First-principles data

hybrid DFT (HSE06) gives germanium dangling bond with two Ge neighbors and one O neighbor, near the interface between Ge(001) and GeO2 (0.9 Å into the Ge from interface 1, total charge 0, reaction: among the atoms of Ge-H + HCl, a step that breaks Ge-H and O-H and forms Ge-Cl and H-H) (remark: one path at one site in one model; not checked against measurements) an energy of the initial state relative to the neutral passivated site alone and HCl in the gas of 0.65 eV.
LAK ΔSCF on r2SCAN geometries predicts that an In atom (neighbours O at 2.07, 2.09, 2.10, 2.18, 2.20 and 2.55 Å; nearest metal In at 3.01 Å; 2.95 Å from the defect) at interstitial H (charge +1; as a hydroxyl; nearest metals In at 2.4 Å, Zn at 2.6 Å, In at 2.6 Å, In at 2.9 Å and Ga at 3.0 Å) in amorphous In-Ga-Zn oxide (In:Ga:Zn = 3:1:1) (remark: not checked against measurements; a learned potential made the glass; without the cell's charged background, about 0.2 eV higher per unit of positive charge) has a core-level In 3d binding-energy shift (relative to its element's mean in the defect-free film) of -0.14 eV.
harmonic transition-state theory on r2SCAN+rVV10//rev-vdW-DF2 predicts that Ni(tmeda)Cl2* + AlI3* → Ni(tmeda)Cl* + AlClI3* on Al-terminated Ni2Al3(10-11) (tmeda: tetramethylethylenediamine) (remark: the same calculation in rev-vdW-DF2 missed its lab check on barriers; an adsorbate has partly split; further bonds break past the saddle) has a log10 of the backward rate constant in s⁻¹ (300 °C, per site at unit coverages) of 9.3.
HSE06 on r2SCAN geometries gives the recoil ejection of SiF from the surface of reconstructed amorphous Si3N4 with NH2 and NH, plus 0.9 HF per nm² (T = 0 K, supercell area 1.16 nm², outward normal recoil of the whole SiF species, with its Si atom 2.60 Å deeper than the topmost atom and 3 Si–N bonds to the surface) (remark: not checked against measurements; a learned potential made the glass) a frozen-atom removal energy (to take neutral SiF far away with every atom frozen) of 12.82 eV.
DFT (r2SCAN) gives an aluminum substitutional on yttrium (AlY) in cubic Y2O3 (charge +1, C1 but nearly C2 symmetry, local vibrational mode: the only one, mainly a stretch of O-Al) (remark: its lab check passed, but had no case like this; may lie within the host's longitudinal optical band) a harmonic wavenumber of 646 cm-1 and a harmonic wavenumber (¹⁸O in place of ¹⁶O at an O 1.83 Å from the defect's Al) of 634 cm-1.
DD-PBE0 on HSE06 geometries predicts that a tungsten substitutional on hafnium (WHf) in ferroelectric orthorhombic HfO2 (charge -1, spin 3/2, about C1 symmetry, nucleus: O with 3 Hf at 2.10 to 2.23 Å and 1 W at 2.23 Å, 2.23 Å from the atom with the most spin) (remark: the electron may be partly the host's own) has an isotropic ¹⁷O hyperfine coupling a of -4.43 MHz, an axial ¹⁷O hyperfine coupling b (A∥ = a + 2b) of 1.37 MHz, a quadrupole coupling eQVzz/h of ¹⁷O of -1.74 MHz and a net spin on the atom (in its Voronoi cell) of 0.072 electrons.
CCSD(T)//ωB97X-D3(BJ) predicts that the gas-phase ligand-exchange reaction VOCl3 + Al(C2H5)3 → VO(C2H5)Cl2 + Al(C2H5)2Cl (remark: not checked against measurements) has a reaction enthalpy at 298 K of -79.1 kJ/mol.
LC-ωPBE-D3(BJ)/SMD//B3LYP-D4 predicts that Si–Ge bond cleavage in SiH3-GeH3 (a cluster model of SiGe) by aqueous F⁻ in the presence of NH4⁺ (associative mechanism, 3 additional explicit waters, preformed etchant complex at 1 mol/L) (remark: this method missed its lab check) has a Gibbs energy of the product complex relative to the separated reactants (25 °C) of -14.4 kJ/mol.